DFT results

With r²SCAN+U fit to orders, mean field, we obtain for FeF3 in R32 (transition: Néel) a T_N^MF (total-energy mapping) of 477 K.